DFT results

intact Hf–O bond near the amorphous HfO$_{2}$/amorphous In$_{2}$O$_{3}$ interface, 2.0 Å into the amorphous HfO2 from interface 1, total charge 0, reaction: among the atoms of Hf-O + HF, a step that breaks O-H and forms O-H by r²SCAN + harmonic transition-state theory (remark: one path at one site in one model; a more direct path may be much lower; only H's modes are counted; no tunnelling; not checked against measurements) → k$_{H}$/k$_{D}$ for the forward reaction at 125 °C 1.5, k$_{H}$/k$_{D}$ for the forward reaction at 400 °C 1.4, reverse H/D kinetic isotope effect at 125 °C 1.4, reverse H/D kinetic isotope effect at 400 °C 1.4
regular O atom near the interface of amorphous Al$_{2}$O$_{3}$ on bixbyite In$_{2}$O$_{3}$(001), 1.1 Å into the amorphous Al2O3 from interface 2, total charge +1, reaction: O-H → H on another O, sought towards the channel's middle by r²SCAN + harmonic transition-state theory (remark: one path at one site in one model; only H's modes are counted; no tunnelling; not checked against measurements) → k$_{H}$/k$_{D}$ for the forward reaction at 125 °C 3.6, k$_{H}$/k$_{D}$ for the forward reaction at 400 °C 2.3, reverse H/D kinetic isotope effect at 125 °C 3.6, reverse H/D kinetic isotope effect at 400 °C 2.4
O vacancy near the amorphous Al$_{2}$O$_{3}$/amorphous InGaZn$_{4}$O$_{7}$ interface, 2.6 Å into the amorphous InGaZn4O7 from interface 2, total charge +1, reaction: H in the O vacancy → the vacancy + H on a nearby anion by r²SCAN + harmonic transition-state theory (remark: one path at one site in one model; only H's modes are counted; no tunnelling; not checked against measurements) → k$_{H}$/k$_{D}$ for the forward reaction at 125 °C 1.6, k$_{H}$/k$_{D}$ for the forward reaction at 400 °C 1.5
SiO$_{2}$ on strained Si$_{0.75}$Ge$_{0.25}$(001), lattice-matched in-plane to Si, Si dangling bond (backed by two Si and one Ge, a centre of the Pb family) near the interface, 0.9 Å into the Si0.75Ge0.25 from interface 1, total charge +1, reaction: Si-H + H on an anion → bare Si + H2 by r²SCAN + harmonic transition-state theory (remark: one path at one site in one model; the reactants have a lower arrangement; a lower spin state wasn't relaxed; only H's modes are counted; no tunnelling; the same calculation in HSE06 missed its lab check) → k$_{H}$/k$_{D}$ for the forward reaction at 125 °C 3.2, k$_{H}$/k$_{D}$ for the forward reaction at 400 °C 2.1
threefold-coordinated Si atom bonded to two Ge and one Si close to the interface between a HfO$_{2}$/SiO$_{2}$ bilayer and Si$_{0.75}$Ge$_{0.25}$(001) epitaxially strained to Si, 0.6 Å into the Si0.75Ge0.25 from interface 4, the lower (001) face of Si0.75Ge0.25 against SiO2, total charge 0, reaction: Si-H → bare Si + H in a nearby bond by r²SCAN + harmonic transition-state theory (remark: one path at one site in one model; only H's modes are counted; no tunnelling; the same calculation in HSE06 missed its lab check) → k$_{H}$/k$_{D}$ for the forward reaction at 125 °C 2.0, k$_{H}$/k$_{D}$ for the forward reaction at 400 °C 1.7, reverse H/D kinetic isotope effect at 125 °C 2.0, reverse H/D kinetic isotope effect at 400 °C 1.6
an O vacancy near the interface of amorphous Al2O3 on amorphous InGaZnO4, 6.6 Å into the amorphous InGaZnO4 from interface 2, total charge +2, reaction: H in the O vacancy + H on a nearby anion → the vacancy + H2 by r²SCAN + harmonic transition-state theory (remark: one path at one site in one model; the reactants have a lower arrangement; only H's modes are counted; no tunnelling; not checked against measurements) → k$_{H}$/k$_{D}$ for the forward reaction at 125 °C 3.7, k$_{H}$/k$_{D}$ for the forward reaction at 400 °C 2.2
Si dangling bond with two C back-bonds and one N back-bond near the nitridated SiO2/4H-SiC(11-20) interface, 0.6 Å into the 4H-SiC from interface 1, total charge 0, reaction: Si-H → bare Si + H on a nearby anion by r²SCAN + harmonic transition-state theory (remark: one path at one site in one model; only H's modes are counted; no tunnelling; the same calculation in HSE06 missed its lab check) → k$_{H}$/k$_{D}$ for the forward reaction at 125 °C 2.1, k$_{H}$/k$_{D}$ for the forward reaction at 400 °C 1.7
regular Si-Si bond near the nitrided SiO$_{2}$/Si(001) interface, 1.2 Å into the Si from interface 1, total charge 0, reaction: Si-Si + HF → Si-F + H-Si by r²SCAN + harmonic transition-state theory (remark: one path at one site in one model; only H's modes are counted; no tunnelling; not checked against measurements) → k$_{H}$/k$_{D}$ for the forward reaction at 125 °C 4.3, k$_{H}$/k$_{D}$ for the forward reaction at 400 °C 2.5, reverse H/D kinetic isotope effect at 125 °C 2.0, reverse H/D kinetic isotope effect at 400 °C 1.6
an N dangling bond (backed by two Si and one Ga) near the interface of Si3N4 on the polar faces of GaN, 1.4 Å into the amorphous Si3N4 from interface 1, the Ga face, (0001), of GaN against Si3N4, total charge 0, reaction: N• + H2 → N-H + H by r²SCAN + harmonic transition-state theory (remark: one path at one site in one model; only H's modes are counted; no tunnelling; not checked against measurements) → k$_{H}$/k$_{D}$ for the forward reaction at 125 °C 3.5, k$_{H}$/k$_{D}$ for the forward reaction at 400 °C 2.5, reverse H/D kinetic isotope effect at 125 °C 2.5, reverse H/D kinetic isotope effect at 400 °C 2.0
intact Si–O bond close to the interface between amorphous SiO$_{2}$ and the amorphous InGaZnO$_{4}$ beneath it (model 2), 2.1 Å into the amorphous SiO2 from interface 1, total charge 0, reaction: Si-O + HF → Si-F + H-O by r²SCAN + harmonic transition-state theory (remark: one path at one site in one model; may include a change elsewhere in the stack; only H's modes are counted, with one too many at the saddle; no tunnelling; not checked against measurements) → k$_{H}$/k$_{D}$ for the forward reaction at 125 °C 1.6, k$_{H}$/k$_{D}$ for the forward reaction at 400 °C 1.4, reverse H/D kinetic isotope effect at 125 °C 1.8, reverse H/D kinetic isotope effect at 400 °C 1.4
a regular O atom near the interface of amorphous HfO2 on amorphous InGaZnO4, 0.7 Å into the amorphous InGaZnO4 from interface 1, total charge +1, reaction: O-H → H on another O, sought towards the channel's middle by r²SCAN + harmonic transition-state theory (remark: one path at one site in one model; only H's modes are counted; no tunnelling; not checked against measurements) → k$_{H}$/k$_{D}$ for the forward reaction at 125 °C 2.9, k$_{H}$/k$_{D}$ for the forward reaction at 400 °C 2.0, reverse H/D kinetic isotope effect at 125 °C 3.7, reverse H/D kinetic isotope effect at 400 °C 2.4
O vacancy near the amorphous HfO$_{2}$/amorphous In$_{3}$GaZn$_{2}$O$_{8}$ interface, 0.1 Å into the amorphous HfO2 from interface 1, total charge +2, reaction: H in the O vacancy + H on a nearby anion → the vacancy + H2 by r²SCAN + harmonic transition-state theory (remark: one path at one site in one model; only H's modes are counted, with one too many at the saddle; no tunnelling; not checked against measurements) → k$_{H}$/k$_{D}$ for the forward reaction at 125 °C 2.1, k$_{H}$/k$_{D}$ for the forward reaction at 400 °C 1.5
AsGaIn≡As• defect near the interface of Al$_{2}$O$_{3}$ on As-ended In$_{0.5}$Ga$_{0.5}$As(001), 1.4 Å into the In0.5Ga0.5As from interface 2, the lower As-terminated (001) face of In0.5Ga0.5As against Al2O3, total charge 0, reaction: As-H → bare As + H on a nearby anion by r²SCAN + harmonic transition-state theory (remark: one path at one site in one model; only H's modes are counted; no tunnelling; not checked against measurements) → k$_{H}$/k$_{D}$ for the forward reaction at 125 °C 2.2, k$_{H}$/k$_{D}$ for the forward reaction at 400 °C 1.7
a Si dangling bond (backed by three Si) near the interface of HfO2 on Si(001), 0.7 Å into the Si from interface 2, the lower (001) face of Si against HfO2, total charge +1, reaction: Si-H + H in a bond of the channel → bare Si + H2 by r²SCAN + harmonic transition-state theory (remark: one path at one site in one model; only H's modes are counted; no tunnelling; the same calculation in HSE06 missed its lab check) → k$_{H}$/k$_{D}$ for the forward reaction at 125 °C 1.9, k$_{H}$/k$_{D}$ for the forward reaction at 400 °C 1.6, reverse H/D kinetic isotope effect at 125 °C 2.5, reverse H/D kinetic isotope effect at 400 °C 2.2
a Si dangling bond (backed by two N and one O) near the interface of Si4O5N2 on Si(001), 1.9 Å into the amorphous Si4O5N2 from interface 1, total charge +1, reaction: Si-H + H on an anion → bare Si + H2 by r²SCAN + harmonic transition-state theory (remark: one path at one site in one model; the bonds that change differ from those named; the reactants have a lower arrangement; only H's modes are counted; no tunnelling; not checked against measurements) → k$_{H}$/k$_{D}$ for the forward reaction at 125 °C 5.6, k$_{H}$/k$_{D}$ for the forward reaction at 400 °C 2.9
a Ge dangling bond (backed by two Ge and one Si) near the interface of SiO2 on relaxed Si0.25Ge0.75(001), 0.5 Å into the Si0.25Ge0.75 from interface 2, total charge 0, reaction: Ge-H → bare Ge + H in a nearby bond by r²SCAN + harmonic transition-state theory (remark: one path at one site in one model; only H's modes are counted; no tunnelling; the same calculation in HSE06 missed its lab check) → k$_{H}$/k$_{D}$ for the forward reaction at 125 °C 1.8, k$_{H}$/k$_{D}$ for the forward reaction at 400 °C 1.6